Within DFT (PBEsol), orthorhombic Cu3MgBa2Sb2P2 [Pmm2] (periodic 1/1 multilayer) is found to have an electronic density of states near the Fermi level (within about 0.4 eV) of 0.202 states/eV per atom.